Relaxed structures from a DFT study of interstitial H near the interface of orthorhombic HfO2(100) on amorphous Al2O3

They can include metastable forms and reference structures, such as a clean host or a free molecule. Learned potentials proposed many of the starting structures, and made any amorphous part.

A periodic cell (Al54HHf50O181, charge -2, net moment 1 μB), relaxed in r2SCAN:
286
Lattice="11.2608 0 0 0.0512 11.2991 0 0 0 24.4026" pbc="T T T"
O 6.138 1.606 0.09
O 7.076 3.966 0.051
O 8.588 6.082 0.145
O 3.591 8.157 0.114
O 7.507 8.631 0.081
O 4.488 10.713 0.087
O 1.382 3.393 0.153
O 4.645 4.465 0.211
O 10.051 10.022 0.392
O 8.889 2.162 0.469
O 11.08 6.44 0.501
O 1.822 10.957 0.525
Hf 6.364 11.105 0.985
Hf 1.888 1.654 1.14
Hf 8.826 4.238 1.141
Hf 4.128 6.387 1.061
Hf 11.039 8.29 1.23
Hf 1.075 5.051 1.412
Hf 5.5 3.056 1.459
Hf 7.516 7.189 1.496
Hf 3.262 9.703 1.49
Hf 9.806 0.59 1.586
O 3.757 1.792 1.809
O 10.609 4.005 2.049
O 8.104 10.881 1.957
O 1.526 8.586 2.061
O 5.918 6.076 2.174
O 9.392 7.914 2.394
O 0.427 1.125 2.493
O 7.294 3.427 2.54
O 2.802 5.623 2.512
O 5.071 10.232 2.48
O 6.046 1.239 2.688
O 3.891 7.965 2.697
O 1.638 3.378 2.763
O 8.36 5.646 2.767
O 10.439 10.275 2.917
O 0.38 6.359 3.064
O 7.01 8.479 3.072
O 9.372 1.803 3.195
O 4.879 3.907 3.238
O 2.648 10.878 3.158
Hf 4.346 0.631 3.724
Hf 2.104 7.406 3.739
Hf 11.122 2.877 3.768
Hf 6.596 5.106 3.834
Hf 8.651 9.582 3.786
Hf 7.546 1.892 4.075
Hf 3.076 4.079 4.133
Hf 9.874 6.335 4.067
Hf 0.776 10.826 4.108
Hf 5.298 8.564 4.238
O 3.164 2.004 4.624
O 9.961 4.303 4.645
O 5.376 6.533 4.631
O 0.849 8.794 4.593
O 7.751 11.205 4.601
O 0.15 1.286 5.124
O 2.403 5.812 5.108
O 9.284 8.042 5.051
O 6.916 3.565 5.184
O 3.307 8.137 5.24
O 4.719 10.367 5.161
O 5.776 1.334 5.342
O 8.058 5.838 5.344
O 1.303 3.532 5.382
O 10.321 10.342 5.47
O 7.034 9.023 5.576
O 8.814 2.062 5.837
O 4.319 4.304 5.849
O 11.092 6.516 5.82
O 2.078 11.026 5.851
H 5.192 8.179 6.215
Hf 1.957 1.769 6.386
Hf 8.732 4.098 6.403
Hf 4.231 6.469 6.38
Hf 10.99 8.606 6.384
Hf 6.536 10.932 6.364
Hf 9.96 0.636 6.736
Hf 5.477 2.909 6.734
Hf 1.012 5.132 6.713
Hf 7.749 7.426 6.696
Hf 3.309 9.638 6.74
O 6.087 6.21 7.229
O 3.777 1.705 7.282
O 10.555 3.972 7.292
O 1.536 8.524 7.277
O 8.302 10.839 7.331
O 7.264 3.429 7.749
O 2.77 5.683 7.702
O 9.507 7.945 7.734
O 0.482 1.151 7.754
O 5.125 10.175 7.785
O 6.138 1.175 8.001
O 1.653 3.39 8.008
O 8.45 5.667 7.958
O 3.853 7.952 8.033
O 10.645 10.197 8.025
O 7.155 8.491 8.412
O 9.38 1.787 8.491
O 4.921 3.988 8.478
O 0.396 6.249 8.458
O 2.746 10.733 8.49
Hf 4.388 0.592 9.011
Hf 11.096 2.863 9.014
Hf 6.616 5.161 8.98
Hf 2.099 7.383 9.001
Hf 8.88 9.694 9.043
Hf 3.119 4.044 9.326
Hf 9.858 6.358 9.34
Hf 7.583 1.854 9.408
Hf 5.379 8.575 9.387
Hf 0.875 10.85 9.362
O 5.355 6.527 9.808
O 3.335 2.05 9.938
O 0.944 8.768 9.924
O 7.712 11.108 9.948
O 10.006 4.332 9.976
O 2.427 5.742 10.239
O 6.951 3.596 10.335
O 11.233 1.24 10.405
O 9.264 8.087 10.389
O 8.023 5.867 10.521
O 4.72 10.33 10.506
O 1.299 3.477 10.629
O 10.269 10.364 10.615
O 5.763 1.324 10.668
O 3.514 8.056 10.658
O 6.728 8.853 11.002
O 8.75 2.028 11.202
O 4.34 4.281 11.213
O 11.071 6.581 11.189
O 2.044 10.833 11.248
Hf 1.852 1.562 11.367
Hf 8.577 4.14 11.627
Hf 4.088 6.29 11.608
Hf 11.027 8.717 11.624
Hf 6.526 10.836 11.667
Hf 0.816 5.026 11.862
Hf 7.853 7.394 11.935
Hf 10.006 0.642 12.115
Hf 5.302 2.739 12.123
Hf 3.39 9.537 12.097
O 5.893 6.796 12.337
O 10.412 4.085 12.612
O 3.411 1.937 12.66
O 2.363 5.908 12.721
O 8.387 10.617 12.653
O 1.49 8.499 12.788
O 0.422 1.616 12.918
O 7.044 3.427 12.944
O 8.322 5.689 13.076
O 9.653 8.05 13.101
O 11.031 10.3 13.109
O 6.119 0.946 13.163
O 5.221 9.794 13.206
O 3.811 7.698 13.421
O 7.38 8.207 13.832
O 9.385 1.959 13.886
Al 10.934 2.944 13.902
O 1.368 3.861 13.862
Al 5.619 7.765 13.878
O 2.862 10.41 13.9
Al 2.101 7.146 14.023
Al 8.669 9.481 14.028
Al 2.868 2.835 14.085
O 4.384 3.753 14.088
Al 1.187 9.891 14.156
Al 7.862 2.706 14.307
O 0.318 6.337 14.446
Al 7.656 5.705 14.705
Al 10.137 7.314 14.705
Al 6.376 0.317 14.774
O 5.907 6.041 14.781
Al 4.214 9.912 14.978
Al 4.457 5.111 15.159
O 7.773 10.516 15.226
O 2.756 5.793 15.345
O 1.57 8.397 15.281
O 8.055 4.109 15.39
Al 0.98 4.924 15.365
O 9.996 9.002 15.393
O 6.956 1.797 15.462
O 2.346 2.103 15.506
O 5.253 8.48 15.482
O 10.776 3.836 15.557
O 0.769 10.943 15.613
O 8.892 6.555 15.717
O 5.065 11.282 15.783
Al 1.66 0.908 16.468
O 3.238 9.906 16.508
Al 9.341 3.964 16.616
Al 10.986 9.912 16.561
O 4.431 4.836 16.922
Al 2.216 8.609 16.925
Al 8.193 10.254 16.916
Al 6.095 8.104 16.982
Al 7.297 1.966 17.147
O 9.045 2.308 17.244
O 1.163 5.196 17.199
O 7.832 8.586 17.305
Al 2.919 5.634 17.428
O 6.623 6.42 17.415
O 9.79 10.849 17.429
Al 4.342 10.969 17.461
Al 8.532 6.846 17.629
O 7.279 0.28 17.729
O 0.478 1.401 17.718
O 3.095 7.352 17.747
O 2.794 0.657 17.82
O 0.735 9.146 17.803
O 6.422 3.184 17.893
Al 5.916 4.821 17.886
O 5.335 9.384 17.908
O 8.966 5.046 17.965
Al 10.08 1.195 18.169
O 10.295 7.131 18.224
Al 0.216 5.824 18.565
O 5.04 0.294 18.985
Al 1.647 1.092 19.137
O 3.103 5.327 19.266
Al 0.046 8.311 19.283
Al 6.872 0.097 19.442
O 1.211 6.971 19.468
Al 4.977 9.2 19.592
O 10.14 2.094 19.74
O 1.661 2.842 19.717
O 5.831 4.921 19.652
O 7.957 6.785 19.697
Al 3.049 7.215 19.732
O 10.809 4.719 19.764
O 4.971 7.458 19.843
O 3.2 9.176 19.811
Al 9.002 5.12 19.936
O 0.526 11.154 19.949
O 8.716 0.155 20.027
O 9.788 8.874 20.112
Al 3.034 3.875 20.219
O 6.76 1.617 20.347
O 4.425 2.83 20.31
O 8.084 3.683 20.296
Al 6.285 6.44 20.316
O 6.388 9.979 20.344
Al 4.437 1.079 20.431
Al 0.07 3.179 20.392
O 2.752 0.556 20.482
Al 6.243 3.367 20.464
Al 8.55 1.955 20.618
Al 2.045 10.215 20.728
Al 10.209 10.556 20.652
O 0.818 8.912 20.957
Al 8.873 7.674 21.13
O 9.276 5.964 21.551
O 3.027 7.152 21.782
O 2.505 4.282 21.913
O 4.98 0.304 21.955
O 7.709 8.697 22.011
O 0.21 2.728 22.097
O 6.398 6.231 22.05
Al 6.308 10.267 22.101
O 6.203 3.499 22.273
O 8.7 2.046 22.378
O 0.465 6.321 22.415
Al 0.279 8.08 22.397
O 2.762 10.072 22.4
O 10.266 10.547 22.405
O 5.269 8.865 22.527
Al 2.127 5.884 22.632
Al 3.571 8.528 22.797
Al 1.783 2.969 22.895
O 9.826 7.964 22.866
Al 3.631 0.141 23.108
Al 6.562 7.753 23.087
Al 10.014 5.972 23.279
O 2.723 1.6 23.382
Al 10.134 2.443 23.41
Al 7.276 2.476 23.41
Al 6.007 4.961 23.387
Al 8.806 9.555 23.404
O 7.401 10.844 23.395
O 9.996 4.196 23.757
O 0.816 8.894 23.824
Al 0.267 10.642 23.823
O 11.092 1.098 24.243
O 5.859 6.668 24.292
O 2.414 5.829 24.355

A periodic cell (Al54HHf50O181, charge +1), relaxed in r2SCAN:
286
Lattice="11.2608 0 0 0.0512 11.2991 0 0 0 24.4026" pbc="T T T"
O 7.101 3.938 0.006
O 6.191 1.575 0.079
O 3.622 8.155 0.112
O 4.511 10.734 0.098
O 1.39 3.41 0.154
O 4.681 4.467 0.231
O 8.586 6.116 0.154
O 7.443 8.724 0.152
O 10.062 10.059 0.367
O 9.005 2.183 0.525
O 11.096 6.464 0.532
O 1.839 10.954 0.54
Hf 6.433 11.031 0.919
Hf 4.139 6.367 1.043
Hf 1.911 1.666 1.112
Hf 8.837 4.241 1.118
Hf 11.077 8.341 1.206
Hf 5.531 3.014 1.437
Hf 1.081 5.069 1.402
Hf 9.866 0.618 1.541
Hf 7.526 7.201 1.499
Hf 3.269 9.694 1.461
O 3.775 1.787 1.819
O 8.171 10.892 1.982
O 10.604 4.047 2.084
O 1.565 8.537 2.064
O 5.908 6.149 2.223
O 9.439 7.9 2.39
O 0.455 1.135 2.486
O 7.308 3.395 2.528
O 2.823 5.622 2.513
O 5.117 10.165 2.467
O 6.066 1.193 2.667
O 3.889 7.961 2.733
O 1.647 3.377 2.751
O 8.346 5.64 2.77
O 10.59 10.205 2.831
O 0.43 6.345 3.129
O 9.396 1.738 3.232
O 4.893 3.905 3.222
O 7.115 8.489 3.159
O 2.681 10.852 3.158
Hf 4.353 0.636 3.69
Hf 11.134 2.871 3.75
Hf 8.813 9.619 3.68
Hf 6.58 5.091 3.823
Hf 2.143 7.396 3.769
Hf 7.543 1.829 4.035
Hf 9.883 6.305 4.026
Hf 3.074 4.063 4.091
Hf 5.335 8.617 4.093
Hf 0.835 10.841 4.092
O 3.167 1.992 4.616
O 0.958 8.798 4.65
O 7.691 11.048 4.621
O 9.984 4.28 4.661
O 5.476 6.578 4.711
O 9.193 8.04 5.048
O 0.158 1.273 5.122
O 2.42 5.81 5.114
O 4.708 10.364 5.128
O 6.926 3.519 5.163
O 5.771 1.321 5.314
O 8.091 5.753 5.33
O 1.315 3.529 5.375
O 3.567 8.087 5.368
O 10.315 10.309 5.398
O 8.783 1.986 5.836
O 4.324 4.28 5.838
O 11.061 6.528 5.821
O 6.612 8.817 5.912
O 2.086 11.031 5.852
Hf 6.494 10.931 6.34
Hf 1.954 1.777 6.38
Hf 8.731 4.02 6.386
Hf 4.224 6.332 6.391
Hf 10.974 8.58 6.368
Hf 7.81 7.282 6.609
Hf 9.959 0.597 6.706
Hf 5.484 2.873 6.723
Hf 0.969 5.108 6.7
Hf 3.273 9.651 6.734
O 6.072 6.208 7.239
O 3.779 1.681 7.284
O 10.544 3.931 7.288
O 1.534 8.53 7.276
O 8.281 10.749 7.311
O 0.485 1.101 7.725
O 2.734 5.634 7.693
O 9.465 7.94 7.736
H 6.653 8.916 7.659
O 7.253 3.401 7.755
O 5.091 10.145 7.814
O 8.435 5.641 7.946
O 6.143 1.142 7.982
O 1.618 3.363 8.024
O 3.889 7.906 7.987
O 10.647 10.153 7.993
O 0.378 6.251 8.438
O 7.083 8.486 8.434
O 9.384 1.727 8.479
O 4.894 3.951 8.482
O 2.727 10.728 8.509
Hf 4.393 0.583 9.019
Hf 11.076 2.84 9.027
Hf 6.598 5.13 8.987
Hf 2.095 7.34 8.972
Hf 8.897 9.719 9.062
Hf 3.088 3.992 9.348
Hf 9.844 6.36 9.339
Hf 0.86 10.774 9.289
Hf 7.582 1.835 9.407
Hf 5.233 8.541 9.505
O 5.33 6.488 9.823
O 3.176 1.939 9.91
O 0.921 8.749 9.897
O 10.018 4.331 9.976
O 7.684 11.098 9.953
O 2.427 5.719 10.22
O 0.187 1.191 10.285
O 6.961 3.571 10.344
O 9.228 8.101 10.371
O 8.013 5.86 10.504
O 4.677 10.322 10.53
O 10.268 10.391 10.584
O 5.718 1.326 10.669
O 1.295 3.462 10.697
O 3.489 8.033 10.65
O 6.694 8.837 10.982
O 8.835 2.018 11.151
O 4.316 4.214 11.212
O 11.041 6.583 11.176
O 2.062 10.872 11.184
Hf 1.867 1.556 11.499
Hf 8.578 4.146 11.627
Hf 4.065 6.234 11.62
Hf 11.006 8.711 11.627
Hf 6.484 10.816 11.683
Hf 0.773 5.02 11.89
Hf 7.829 7.384 11.941
Hf 3.353 9.521 12.127
Hf 9.963 0.617 12.156
Hf 5.323 2.73 12.186
O 5.865 6.782 12.326
O 10.38 4.072 12.644
O 3.405 1.94 12.726
O 2.339 5.897 12.707
O 8.383 10.623 12.653
O 1.474 8.498 12.764
O 0.399 1.615 12.911
O 7.087 3.383 12.946
O 8.287 5.684 13.067
O 9.634 8.051 13.088
O 11.042 10.307 13.077
O 6.094 0.926 13.172
O 5.179 9.782 13.166
O 3.787 7.683 13.399
O 7.345 8.226 13.803
O 9.388 1.917 13.897
Al 10.925 2.939 13.937
O 1.356 3.853 13.86
Al 5.592 7.755 13.877
O 2.832 10.419 13.889
Al 2.089 7.129 14.028
Al 8.635 9.477 14.048
Al 2.877 2.873 14.147
O 4.405 3.769 14.092
Al 1.16 9.889 14.181
Al 7.893 2.711 14.345
O 0.308 6.328 14.423
Al 7.659 5.71 14.724
Al 10.143 7.328 14.707
Al 6.358 0.345 14.809
O 5.907 6.052 14.775
Al 4.182 9.927 14.996
Al 4.458 5.132 15.174
O 7.741 10.526 15.225
O 2.747 5.788 15.321
O 1.563 8.395 15.267
O 8.077 4.118 15.405
Al 0.969 4.927 15.379
O 9.999 9.026 15.357
O 6.937 1.83 15.477
O 2.306 2.122 15.531
O 5.222 8.491 15.465
O 10.773 3.826 15.573
O 0.744 10.959 15.606
O 8.886 6.583 15.703
O 4.976 0.006 15.778
Al 1.627 0.918 16.496
O 3.198 9.934 16.506
Al 10.952 9.94 16.566
Al 9.348 3.954 16.658
O 4.419 4.846 16.925
Al 2.193 8.62 16.926
Al 8.15 10.269 16.926
Al 6.07 8.111 16.975
Al 7.277 1.99 17.172
O 1.154 5.224 17.196
O 9.025 2.307 17.285
O 7.809 8.595 17.287
Al 2.91 5.649 17.45
O 6.614 6.428 17.399
O 9.747 10.853 17.422
Al 4.313 10.983 17.471
Al 8.52 6.866 17.632
O 7.224 0.296 17.719
O 0.437 1.384 17.74
O 3.096 7.371 17.73
O 2.781 0.685 17.838
O 0.713 9.168 17.79
O 6.401 3.196 17.947
Al 5.901 4.843 17.894
O 5.316 9.403 17.883
O 8.96 5.067 17.97
Al 10.038 1.172 18.243
O 10.281 7.16 18.219
Al 0.208 5.859 18.565
O 5.015 0.25 19.028
Al 1.625 1.123 19.15
O 3.097 5.359 19.271
Al 11.295 8.338 19.277
Al 6.873 0.115 19.442
O 1.21 7.009 19.455
Al 4.98 9.255 19.578
O 1.659 2.878 19.708
O 5.805 4.958 19.654
O 7.943 6.806 19.701
Al 3.051 7.252 19.725
O 10.152 2.153 19.77
O 10.805 4.769 19.775
O 4.968 7.506 19.839
O 3.197 9.212 19.808
O 8.765 0.211 19.94
Al 8.995 5.149 19.943
O 0.517 11.17 19.948
O 9.774 8.894 20.121
Al 3.043 3.896 20.208
O 4.423 2.833 20.27
O 8.068 3.716 20.3
Al 6.265 6.471 20.319
O 6.439 9.975 20.335
Al 4.409 1.09 20.437
O 6.779 1.625 20.356
Al 0.083 3.235 20.401
Al 6.231 3.38 20.402
O 2.724 0.592 20.513
Al 8.563 2.003 20.618
Al 10.213 10.574 20.641
Al 2.039 10.238 20.728
O 0.811 8.937 20.958
Al 8.858 7.69 21.123
O 9.266 5.993 21.564
O 3.02 7.174 21.779
O 2.528 4.294 21.912
O 4.991 0.315 21.951
O 0.221 2.768 22.104
O 6.376 6.259 22.057
O 7.717 8.697 22.055
Al 6.317 10.274 22.081
O 6.151 3.52 22.231
O 8.694 2.073 22.394
O 0.467 6.331 22.428
Al 0.285 8.088 22.388
O 2.762 10.093 22.409
O 10.255 10.568 22.392
O 5.269 8.889 22.534
Al 2.132 5.894 22.62
Al 3.57 8.543 22.786
Al 1.8 2.985 22.89
O 9.839 7.984 22.901
Al 3.648 0.154 23.107
Al 6.547 7.773 23.103
Al 7.198 2.484 23.304
Al 10.019 6.003 23.277
O 2.746 1.618 23.403
Al 10.152 2.473 23.405
Al 6.021 4.972 23.367
Al 8.829 9.576 23.385
O 7.425 10.866 23.363
O 10.008 4.229 23.766
O 0.837 8.914 23.812
Al 0.286 10.659 23.781
O 11.148 1.111 24.207
O 2.43 5.831 24.349
O 5.899 6.666 24.318

A periodic cell (Al54HHf50O181, net moment 1 μB), relaxed in r2SCAN:
286
Lattice="11.2608 0 0 0.0512 11.2991 0 0 0 24.4026" pbc="T T T"
O 7.083 3.948 0.018
O 6.175 1.581 0.083
O 1.368 3.415 0.144
O 3.6 8.153 0.103
O 4.484 10.747 0.087
O 4.663 4.465 0.231
O 8.567 6.123 0.174
O 7.438 8.714 0.159
O 10.035 10.063 0.371
O 8.964 2.187 0.521
O 11.07 6.467 0.539
O 1.805 10.966 0.537
Hf 6.408 11.038 0.919
Hf 4.115 6.364 1.04
Hf 1.888 1.68 1.114
Hf 8.813 4.246 1.138
Hf 11.04 8.343 1.215
Hf 5.51 3.019 1.449
Hf 1.052 5.068 1.409
Hf 3.226 9.701 1.434
Hf 9.837 0.627 1.549
Hf 7.512 7.208 1.524
O 3.754 1.797 1.808
O 8.142 10.897 1.99
O 10.588 4.019 2.069
O 1.525 8.541 2.06
O 5.892 6.168 2.228
O 9.415 7.91 2.436
O 5.088 10.145 2.43
O 0.434 1.143 2.489
O 7.289 3.395 2.539
O 2.791 5.624 2.514
O 6.036 1.188 2.676
O 1.627 3.379 2.748
O 3.831 7.954 2.699
O 8.328 5.645 2.791
O 10.565 10.219 2.825
O 0.383 6.334 3.14
O 2.662 10.848 3.144
O 9.371 1.736 3.24
O 4.874 3.92 3.22
O 7.09 8.491 3.211
Hf 4.325 0.633 3.702
Hf 8.8 9.637 3.705
Hf 11.115 2.88 3.763
Hf 2.089 7.395 3.776
Hf 6.562 5.11 3.854
Hf 7.517 1.829 4.05
Hf 5.251 8.614 4.014
Hf 3.055 4.072 4.095
Hf 9.835 6.336 4.086
Hf 0.81 10.859 4.092
O 3.148 1.996 4.603
O 0.917 8.807 4.642
O 7.641 11.02 4.642
O 9.957 4.292 4.656
O 5.412 6.575 4.686
O 0.135 1.287 5.123
O 2.394 5.817 5.119
O 9.119 8.084 5.13
O 4.713 10.359 5.091
O 6.91 3.528 5.166
O 5.75 1.341 5.326
O 3.531 8.104 5.333
O 1.301 3.534 5.369
O 8.068 5.777 5.371
O 10.3 10.33 5.387
O 8.745 1.976 5.839
O 4.302 4.278 5.833
O 11.043 6.546 5.829
O 2.071 11.047 5.826
O 6.468 8.751 5.961
Hf 1.937 1.788 6.389
Hf 8.715 4.022 6.396
Hf 4.203 6.339 6.388
Hf 10.954 8.612 6.392
Hf 6.473 10.995 6.399
Hf 9.932 0.592 6.735
Hf 5.461 2.895 6.743
Hf 0.955 5.112 6.717
H 5.859 8.683 6.719
Hf 3.236 9.664 6.731
Hf 7.844 7.284 6.785
O 6.061 6.186 7.239
O 3.768 1.694 7.272
O 10.538 3.918 7.274
O 1.52 8.545 7.27
O 8.257 10.737 7.3
O 0.473 1.09 7.722
O 2.743 5.622 7.695
O 5.057 10.179 7.738
O 7.246 3.408 7.766
O 9.549 7.89 7.79
O 3.922 7.91 7.921
O 6.14 1.154 7.986
O 1.614 3.358 8.017
O 8.447 5.623 7.972
O 10.581 10.154 7.996
O 0.396 6.205 8.444
O 9.374 1.741 8.476
O 4.895 3.947 8.494
O 7.154 8.399 8.472
O 2.701 10.732 8.491
Hf 4.383 0.559 9.024
Hf 11.082 2.826 9.033
Hf 6.603 5.125 9.01
Hf 2.125 7.337 8.96
Hf 8.776 9.644 9.096
Hf 0.822 10.738 9.289
Hf 7.584 1.853 9.428
Hf 3.086 3.98 9.368
Hf 9.89 6.345 9.38
Hf 5.338 8.501 9.511
O 5.317 6.468 9.826
O 0.862 8.727 9.847
O 3.181 1.925 9.899
O 7.688 11.137 9.948
O 10.019 4.306 9.969
O 2.396 5.685 10.228
O 0.174 1.171 10.29
O 6.956 3.58 10.37
O 9.301 8.065 10.406
O 8.03 5.852 10.522
O 3.327 8.011 10.544
O 4.72 10.328 10.503
O 10.249 10.376 10.609
O 5.719 1.343 10.664
O 1.305 3.423 10.689
O 6.859 8.898 10.997
O 2.075 10.834 11.146
O 8.838 2.02 11.16
O 4.326 4.241 11.207
O 11.08 6.553 11.191
Hf 1.885 1.502 11.491
Hf 8.613 4.148 11.646
Hf 4.097 6.31 11.585
Hf 11.038 8.706 11.623
Hf 6.507 10.835 11.689
Hf 0.848 5.01 11.876
Hf 7.878 7.384 11.953
Hf 9.986 0.604 12.143
Hf 3.439 9.457 12.063
Hf 5.342 2.765 12.165
O 5.941 6.778 12.328
O 10.433 4.069 12.618
O 3.421 1.958 12.695
O 2.393 5.888 12.719
O 8.405 10.651 12.685
O 1.5 8.48 12.764
O 0.423 1.61 12.911
O 7.103 3.41 12.95
O 8.37 5.68 13.091
O 9.674 8.066 13.102
O 11.079 10.311 13.079
O 6.119 0.955 13.17
O 5.271 9.78 13.201
O 3.832 7.684 13.362
O 2.895 10.406 13.84
O 9.404 1.945 13.898
Al 10.946 2.945 13.921
O 1.386 3.848 13.881
Al 5.639 7.776 13.858
O 7.406 8.194 13.853
Al 2.115 7.135 14.011
Al 2.909 2.869 14.13
O 4.433 3.766 14.092
Al 8.668 9.481 14.055
Al 1.224 9.886 14.141
Al 7.899 2.72 14.343
O 0.338 6.338 14.433
Al 7.68 5.732 14.715
Al 10.166 7.327 14.707
Al 6.39 0.339 14.789
O 5.929 6.059 14.772
Al 4.225 9.934 14.963
Al 4.486 5.135 15.161
O 7.775 10.529 15.238
O 2.776 5.796 15.334
O 1.605 8.399 15.256
O 8.062 4.132 15.407
Al 0.988 4.934 15.374
O 10.014 9.022 15.381
O 6.962 1.821 15.479
O 2.388 2.089 15.518
O 5.234 8.48 15.46
O 10.783 3.847 15.562
O 0.79 10.949 15.591
O 8.926 6.567 15.724
O 5.073 11.297 15.781
Al 1.693 0.893 16.473
O 3.228 9.942 16.483
Al 9.351 3.994 16.629
Al 10.993 9.939 16.552
O 4.449 4.85 16.919
Al 2.226 8.625 16.911
Al 8.193 10.274 16.931
Al 6.098 8.113 16.958
Al 7.301 1.988 17.169
O 9.051 2.333 17.24
O 1.173 5.217 17.197
O 7.837 8.602 17.296
Al 2.933 5.649 17.426
O 6.637 6.435 17.399
O 9.796 10.873 17.427
Al 4.35 10.974 17.456
Al 8.54 6.867 17.63
O 7.283 0.301 17.745
O 0.5 1.406 17.706
O 3.103 7.37 17.737
O 2.814 0.665 17.841
O 0.739 9.157 17.786
O 6.426 3.193 17.948
Al 5.931 4.842 17.885
O 5.332 9.388 17.882
O 8.957 5.066 17.978
Al 10.099 1.224 18.146
O 10.299 7.146 18.231
Al 0.227 5.843 18.57
O 5.043 0.251 19.01
Al 1.655 1.109 19.141
O 3.106 5.346 19.26
Al 0.051 8.328 19.277
Al 6.889 0.097 19.458
O 1.219 6.993 19.47
O 5.829 4.954 19.648
Al 4.978 9.235 19.57
O 10.138 2.099 19.732
O 1.656 2.857 19.716
O 7.949 6.808 19.707
Al 3.056 7.237 19.719
O 10.807 4.739 19.766
O 4.967 7.491 19.844
O 3.2 9.2 19.808
Al 8.999 5.138 19.941
O 0.533 11.166 19.944
O 8.709 0.161 20.061
O 9.79 8.884 20.123
Al 3.035 3.889 20.205
O 4.424 2.837 20.27
O 8.086 3.696 20.306
Al 6.273 6.468 20.321
O 6.418 9.958 20.34
Al 4.439 1.091 20.423
O 6.759 1.625 20.353
Al 0.064 3.195 20.382
Al 6.239 3.379 20.405
O 2.752 0.58 20.506
Al 8.552 1.965 20.623
Al 10.216 10.571 20.643
Al 2.047 10.232 20.725
O 0.821 8.931 20.962
Al 8.861 7.688 21.121
O 9.271 5.99 21.563
O 3.026 7.162 21.781
O 4.997 0.316 21.948
O 2.508 4.292 21.907
O 0.193 2.759 22.094
O 6.384 6.256 22.06
O 7.717 8.697 22.057
Al 6.315 10.268 22.082
O 6.155 3.523 22.236
O 8.683 2.069 22.398
O 0.459 6.341 22.436
Al 0.277 8.099 22.398
O 2.764 10.087 22.407
O 10.27 10.557 22.396
O 5.272 8.885 22.544
Al 2.121 5.893 22.62
Al 3.572 8.537 22.778
Al 1.774 2.984 22.88
O 9.83 7.981 22.912
Al 3.64 0.164 23.086
Al 6.548 7.767 23.111
Al 7.2 2.49 23.324
Al 10.008 6.006 23.286
O 2.72 1.616 23.39
Al 10.13 2.48 23.411
Al 6.009 4.974 23.372
Al 8.819 9.575 23.389
O 7.414 10.86 23.374
O 9.985 4.234 23.772
O 0.82 8.92 23.827
Al 0.266 10.666 23.793
O 11.117 1.12 24.216
O 5.873 6.663 24.315
O 2.408 5.828 24.351
